DFT results

crystal & symmetry & method & result \\
\hline
Ba₂PdF₆ & Cmce & GW (G₀W₀@r²SCAN) & calculated least direct gap 5.79 eV; quasiparticle weight at valence top 0.78; quasiparticle weight at conduction bottom 0.78; calculated band gap with spin-orbit coupling 5.72 eV; calculated least direct gap with spin-orbit coupling 5.72 eV \\
Cs₂Cu₂CrTe₄ & C2/m & r²SCAN+rVV10 & plasma frequency 1.94 eV; rms Fermi velocity 3.79 ×10⁵ m/s; resistivity times mean free path 52.2 ×10⁻¹⁶ Ω m²; lowest plasma frequency 0.28 eV; highest plasma frequency 2.67 eV; resistivity times mean free path along best axis 30.1 ×10⁻¹⁶ Ω m² \\
YAu4Zn6 & P-6m2 & r²SCAN & mean Bader basin volume (Y) 16.8 Å³; mean Bader basin volume (Au) 23.6 Å³; mean Bader basin volume (Zn) 13.5 Å³ \\
Pb₆LaO₇Br & Cmcm & r²SCAN+rVV10 & elastic constant (C44) 19.6 GPa; elastic constant (C55) 22.7 GPa; elastic constant (C66) 17.6 GPa \\
Ti₃Pd₅ & P4/mmm & r²SCAN & mean interband ε2 from 800 to 2500 nm 25 \\
KSi & I4₁/acd & r²SCAN & distance to the next valence band 0.12 eV \\
K4Tb3HoS8 & R-3m & r²SCAN+rVV10 shifted to the HSE06 gap & refractive index at long wavelengths 2.16; electronic permittivity 4.68; refractive index at 589 nm 2.27; birefringence at long wavelengths 0.106; birefringence at 589 nm 0.133; Abbe number 15 \\
Cd(SH)₂ & P-1 & r²SCAN+rVV10 & hole mass (at 14° from the normal to the ab plane) 0.44 m_e; hole mass (at 17° from a) 1.4 m_e; hole mass (at 11° from [110]) 3.3 m_e \\
Bi₂ZrO₅ & Pnma & r²SCAN & quadrupole coupling size (Zr) 11.2 MHz; highest NQR line (Zr) 2.96 MHz \\
Rh₂WO₆ & P4₂/mnm & r²SCAN & states at the Fermi level per eV per atom of its element (Rh 4d) 0.066; states at the Fermi level per eV per atom of its element (W 5d) 0.016; states at the Fermi level per eV per atom of its element (O 2p) 0.016 \\
ScNbP & Pnma & r²SCAN & elastic constant (C11) 267 GPa; elastic constant (C12) 96.1 GPa; elastic constant (C13) 74.9 GPa; elastic constant (C22) 252 GPa; elastic constant (C23) 89.9 GPa; elastic constant (C33) 290 GPa \\
NiPt₂Au & R-3m & r²SCAN & resistivity times mean free path along worst axis 15.4 ×10⁻¹⁶ Ω m²; spin polarisation of current 11 % \\